Simulation summary

SnWMoS6 (space group Cm, #8), +2% uniaxial strain along [010], other dimensions held by r²SCAN+D3(BJ) => mean distance to the nearest neighbour 2.437 Å, shortest distance from S to its first shell of neighbours 2.351 Å, longest distance from S to its first shell of neighbours 2.642 Å
Ba3Zr2PbO9 (space group P-3m1, #164), -2.25% biaxial strain in the (0001) plane, other dimensions held by r2SCAN meta-GGA => mean distance to the nearest neighbour 2.238 Å, shortest distance from O to its first shell of neighbours 2.058 Å, longest distance from O to its first shell of neighbours 2.121 Å
Cu4Zn2SiGeS8 (space group Pm), on the lattice of Cu4Cd2SiGeS8 by HSE06 hybrid DFT => mean distance to the nearest neighbour 2.268 Å, mean distance from the Zn site to its 4 nearest neighbours 2.421 Å
YScCuAg (space group F-43m, #216), on the lattice of YScAuAg by r2SCAN meta-GGA => mean distance to the nearest neighbour 3.036 Å, mean distance from the Cu site to its 8 nearest neighbours 3.036 Å
Sc4As3S (space group Cmmm, #65), on the lattice of Sc4As3Se by r2SCAN meta-GGA => mean distance to the nearest neighbour 2.732 Å, mean distance from the S site to its 6 nearest neighbours 2.740 Å
Mg2Cd3S3Te2 (space group R3m, #160), +1.6% uniaxial strain along [11-20], other dimensions held by HSE06 hybrid DFT => mean distance to the nearest neighbour 2.581 Å, shortest distance from S to its first shell of neighbours 2.454 Å, longest distance from S to its first shell of neighbours 2.618 Å
CsKHgO2 (space group I4mm) by HSE06 hybrid DFT (remark: doubtful: two programs disagree under PBEsol) => mean distance to the nearest neighbour 2.304 Å
A15 V3Au (space group Pm-3n), +2.4% biaxial strain in the (001) plane, other dimensions held by r2SCAN meta-GGA => mean distance to the nearest neighbour 2.506 Å, shortest distance from V to its first shell of neighbours 2.420 Å, longest distance from V to its first shell of neighbours 3.032 Å
Sr2GeSe4 (space group Ama2, #40), -2.25% biaxial strain in the (001) plane, other dimensions held by r2SCAN meta-GGA => mean distance to the nearest neighbour 2.543 Å, shortest distance from Se to its first shell of neighbours 2.356 Å, longest distance from Se to its first shell of neighbours 2.373 Å
L12 Ni3Co (space group Pm-3m, #221), +2.4% biaxial strain in the (001) plane, other dimensions held by r2SCAN meta-GGA (remark: doubtful: the cells may be in different spin or electronic states, so their differences needn't come from the stated change) => mean distance to the nearest neighbour 2.496 Å, shortest distance from Co to its first shell of neighbours 2.496 Å
SrTe2 (space group I4/mcm, #140), on the lattice of CaTe2 by r2SCAN meta-GGA => mean distance to the nearest neighbour 2.947 Å, mean distance from the Sr site to its 8 nearest neighbours 3.325 Å
In4BAs2PSb2 (space group Cm, #8), -2.4% biaxial strain in the (001) plane, other dimensions held by r2SCAN meta-GGA => mean distance to the nearest neighbour 2.405 Å, shortest distance from In to its first shell of neighbours 2.516 Å, longest distance from In to its first shell of neighbours 2.803 Å
Mg2CdO3 (space group C2/c, #15), on the lattice of Mg2ZnO3 by r2SCAN meta-GGA => mean distance to the nearest neighbour 2.030 Å, mean distance from the Cd site to its 6 nearest neighbours 2.206 Å
Pb4MgS5 (space group R-3m, #166), on the lattice of Pb4CdS5 by HSE06 hybrid DFT => mean distance to the nearest neighbour 2.907 Å, mean distance from the Mg site to its 6 nearest neighbours 2.752 Å
KLiO (space group F-43m), on the lattice of LiAgO by r2SCAN meta-GGA => mean distance to the nearest neighbour 2.314 Å, mean distance from the K site to its 4 nearest neighbours 2.314 Å
LaY2Cd (space group P4/mmm), on the lattice of LaY2In by r2SCAN meta-GGA => mean distance to the nearest neighbour 3.340 Å, mean distance from the Cd site to its 12 nearest neighbours 3.376 Å
ZnAl2Se4 (space group P-42m), +1.5% uniaxial strain along [110], other dimensions held by r2SCAN meta-GGA => mean distance to the nearest neighbour 2.424 Å, shortest distance from Zn to its first shell of neighbours 2.467 Å, longest distance from Zn to its first shell of neighbours 2.470 Å
In3AlNAs3 (space group Cm), on the lattice of In3AlNP3 by DFT (PBEsol) => mean distance to the nearest neighbour 2.287 Å, mean distance from the As site to its 4 nearest neighbours 2.514 Å
Hf3ZrSn2 (space group P-4m2, #115), -1.5% biaxial strain in the (001) plane, other dimensions held by r2SCAN meta-GGA => mean distance to the nearest neighbour 2.890 Å, shortest distance from Zr to its first shell of neighbours 2.887 Å, longest distance from Zr to its first shell of neighbours 2.997 Å
Ba4AsTe2I (space group I4/mmm), on the lattice of Ba4SbTe2I by r2SCAN meta-GGA => mean distance to the nearest neighbour 3.413 Å, mean distance from the As site to its 6 nearest neighbours 3.422 Å
Pb3ZnTe4 (space group C2/m, #12), on the lattice of Pb3CdTe4 by r2SCAN meta-GGA => mean distance to the nearest neighbour 3.078 Å, mean distance from the Zn site to its 6 nearest neighbours 3.006 Å
Sr2Ta2O7 (space group Cmcm, #63), +3.38% shear strain between [100] and [001] by r2SCAN meta-GGA => mean distance to the nearest neighbour 2.039 Å, shortest distance from Sr to its first shell of neighbours 2.451 Å, longest distance from Sr to its first shell of neighbours 2.874 Å
PtAlF6 (space group C2/m, #12), on the lattice of PtInF6 by r²SCAN+rVV10 => mean distance to the nearest neighbour 1.896 Å, mean distance from the Al site to its 6 nearest neighbours 1.900 Å
AcLaTl2Se2S2 (space group P2/m, #10), +1.5% shear strain between [010] and [100] by r2SCAN meta-GGA => mean distance to the nearest neighbour 3.049 Å, shortest distance from Ac to its first shell of neighbours 2.996 Å, longest distance from Ac to its first shell of neighbours 3.108 Å
SrLa2AlC (space group P4/mmm, #123), on the lattice of SrLa2AlO by r2SCAN meta-GGA => mean distance to the nearest neighbour 2.744 Å, mean distance from the C site to its 6 nearest neighbours 2.535 Å
AlB2-type MgB2 (space group P6/mmm, #191), +3% shear strain between [1-100] and [11-20] by r2SCAN meta-GGA => mean distance to the nearest neighbour 1.999 Å, shortest distance from Mg to its first shell of neighbours 2.475 Å, longest distance from Mg to its first shell of neighbours 2.519 Å
LaAu2Sn2 (space group I4/mmm, #139), on the lattice of LaAu2Ge2 by r2SCAN meta-GGA => mean distance to the nearest neighbour 2.753 Å, mean distance from the Sn site to its 5 nearest neighbours 2.598 Å
RbN3 (space group I4/mcm), on the lattice of CsN3 by r2SCAN meta-GGA => mean distance to the nearest neighbour 1.706 Å, mean distance from the Rb site to its 8 nearest neighbours 3.285 Å
Sr2HgI4 (space group R-3m, #166), on the lattice of Ca2HgI4 by r²SCAN+rVV10 => mean distance to the nearest neighbour 3.298 Å, mean distance from the Sr site to its 6 nearest neighbours 3.218 Å
Hg4STe3 (space group C2/m, #12), on the lattice of Sn4STe3 by DFT (PBEsol) => mean distance to the nearest neighbour 2.908 Å, mean distance from the Hg site to its 6 nearest neighbours 3.078 Å
Sn3ZnO4 (space group Pm, #6) by r2SCAN meta-GGA (remark: doubtful) => mean distance to the nearest neighbour 2.043 Å, lattice constant c 8.363 Å
GdSeF (space group P4/nmm, #129), on the lattice of GdSF by DFT (PBEsol) => mean distance to the nearest neighbour 2.553 Å, mean distance from the Se site to its 13 nearest neighbours 3.064 Å